Computed values

Crystal	Theory	Resistance-area product [fΩ m²]
Σ27(115) Rh GB with one F_Rh at the large-volume site and another at the small-volume site	LDA (CP2K, unrelaxed, basis: double-ζ polarised)	0.6702
Σ5(310) grain boundary in Cu with C at interstitial site 1 and a vacancy at the loose site	LDA (SIESTA, on a learned potential's structure, single-ζ)	0.6217
Σ5(310) copper grain boundary with sulfur occupying interstitial position 1	r2SCAN (CP2K, on a learned potential's structure)	0.9072
Cu Σ13(134) grain boundary with a vacancy at the loose site in a 2-fold supercell	LDA (CP2K, on a learned potential's structure)	0.1854
Mo Σ5(310) grain boundary	r2SCAN (our DFT code, on a learned potential's structure)	0.6413
Cu Σ9(114) GB with interstitial O at site 1	LDA (CP2K, unrelaxed, minimal basis)	0.4994
Mo Σ3(110) twist GB with S_i (site 1) + C_i (site 2)	r2SCAN (CP2K, on a learned potential's structure)	1.305
a Σ3(111) grain boundary in Cu with H in hole 1	r2SCAN (CP2K, on a learned potential's structure)	0.1835